Computed values

Sb2S3, sheet by MS2 → calculated E$_{gap}$ 0.86 eV
ZnAl$_2$O$_4$ spinel, +1.2% biaxial strain in the (001) plane by DFT-PBEsol → calculated E$_{gap}$ 3.83 eV
Sn$_3$CdO$_4$ [P4mm] by optB88-vdW+U → calculated E$_{gap}$ 0.65 eV
Sb2SiWO8 [Pm] by PBE0@PBE → calculated E$_{gap}$ 4.12 eV
ZnSc2O4 [Fd-3m] by DFT (LDA) → calculated E$_{gap}$ 2.95 eV
příbramite (CuSbSe$_2$) [Pnma], +3% biaxial strain in the (001) plane by DFT-r2SCAN → calculated E$_{gap}$ 0.53 eV; vs measured: CuSbSe2 (orthorhombic, Pnma): optical gap 1.05 eV (single crystal, solvothermally grown)
Ag$_2$H$_2$OSe [Pm], +4.5% shear strain between [010] and [100] by r2SCAN+D4 → calculated E$_{gap}$ 0.21 eV
Ag2Cl [P-3m1] by r2SCAN+rVV10 → calculated E$_{gap}$ 0.00 eV
Li2O [Pn-3m] by r2SCAN+D3(BJ) → calculated E$_{gap}$ 3.31 eV; vs measured: Li2O (Fm-3m): band gap 8.0 eV (single crystal)
ordered Hf$_{0.5}$Zr$_{0.5}$O$_2$ [Pban] by DFT (LDA) → calculated E$_{gap}$ 4.14 eV
ordered Mg$_{0.5}$Hg$_{0.5}$Se [P3m1] by HSE06@PBE → calculated E$_{gap}$ 1.11 eV
SrYGaO$_4$ [I4mm], at 12 GPa by HSE06@PBE (remark: doubtful: the k-points may have missed a band edge, or a crossing of bands) → calculated E$_{gap}$ 5.59 eV
ZrSnO$_4$ [P$\bar{3}$m1], +1.5% biaxial strain in the (0001) plane by GW (G0W0 from PBE) → calculated E$_{gap}$ 3.23 eV
wurtzite BeS [P6$_3$mc] by DFT-r2SCAN → calculated E$_{gap}$ 4.12 eV; vs measured: BeS (F-43m): band gap 5.5 eV
ordered Si$_{0.5}$Ge$_{0.25}$Sn$_{0.25}$ [P3m1], -0.8% uniaxial strain along [11-20] by DFT-r2SCAN (remark: doubtful: so small a gap may close between the k-points) → calculated E$_{gap}$ 0.04 eV
thortveitite-type Y$_2$Si$_2$O$_7$, -2% biaxial strain in the (100) plane by DFT-PBE → calculated E$_{gap}$ 4.84 eV
PbSi$_7$C$_4$ [P3m1] by GFN1-xTB (tight binding) → calculated E$_{gap}$ 0.00 eV
AlF3 [Pm-3m], +3% uniaxial strain along [001], other dimensions held by GW (G0W0 from LDA) → calculated E$_{gap}$ 12.15 eV; vs measured: unstrained AlF3 (R-3c): band gap 11.0 eV (approximate value)
HfGeO4 [Pmn21], on the lattice of HfTiO4 by DFT-PBEsol → calculated E$_{gap}$ 3.59 eV
Cr$_3$CuN [P$\bar{4}$m2], on the lattice of Cr3AgN by DFT-PBE → calculated E$_{gap}$ 0.00 eV
MoAg [P4/mmm], +2.4% biaxial strain in the (001) plane by DFT-PBEsol → calculated E$_{gap}$ 0.00 eV
ordered In$_{0.75}$Al$_{0.25}$N [P$\bar{4}$3m] by DFT-HSE06 → calculated E$_{gap}$ 1.47 eV
ordered Mg$_{0.5}$Zn$_{0.5}$O [R3m], +1.5% biaxial strain in the (0001) plane, other dimensions held by HSE06@PBE → calculated E$_{gap}$ 3.25 eV; vs measured: Mg0.5Zn0.5O (alloy): band gap 4.5 eV (film, metastable solid solution)
cubic perovskite RbMnF$_3$ by DFT (LDA) → calculated E$_{gap}$ 2.50 eV